Calculated properties

amorphous Al2O3 surface bearing 7.2 OH groups per nm², inhibitor layer of butanoic acid (bound by nPrCOOH + OH* → C4H7O2* + H2O), A = 1.11 nm² per cell / ωB97M-V//r2SCAN+rVV10 (remark: r2SCAN+rVV10 missed its lab check on layers' densities and losses; one patch of a glass that a learned potential made; the slab has a lower form) / reaction energy per added molecule (from 0 to 0.9 per nm²) -0.96 eV / reaction energy per added molecule (from 0.9 to 1.8 per nm²) -0.84 eV / reaction energy per added molecule (from 1.8 to 2.7 per nm²) -0.68 eV / reaction energy per added molecule (from 2.7 to 3.6 per nm²) -0.45 eV / reaction energy per added molecule (from 3.6 to 4.5 per nm²) -0.29 eV / reaction energy per added molecule (from 4.5 to 5.4 per nm²) 0.40 eV
clean W(110) single-crystal surface, ordered monolayer of the carboxylic acid C19H38O2 (R-COOH → RCOO* + ½ H2, R = octadecyl) / r2SCAN+rVV10 on rev-vdW-DF2 geometries (remark: not checked against measurements; a small difference, which magnifies errors) / reaction energy per added molecule (on going from 4.04 to 4.72 per nm², negative if favourable) -3.8 eV
clean (0001) facet of Ru, inhibitor layer of dichlorodimethylsilane (bound by SiMe2Cl2 → SiC2H5Cl2* + ½ H2), A = 1.57 nm² per cell / RPBE//r2SCAN+rVV10 (remark: r2SCAN+rVV10 missed its lab check on layers' densities and losses; a denser layer of further products may form; a molecule has in effect broken) / reaction energy per added molecule (from 1.9 to 2.5 per nm²) 1.05 eV
methyl-functionalized amorphous SiO2 (model of SiOCH) with 2.8 Si-CH3/nm² and 1.4 OH/nm², inhibitor layer of butylamine (bound by BuNH2 + OH* → C4H10N* + H2O), A = 1.45 nm² per cell / r2SCAN+rVV10 (remark: this method missed its lab check on layers' densities and losses; another form might fill its gaps; one patch of a glass that a learned potential made; the slab may have a lower form; this layer may not form) / reaction energy per added molecule (from 0 to 0.7 per nm²) 0.10 eV / reaction energy per added molecule (from 0.7 to 1.4 per nm²) 1.20 eV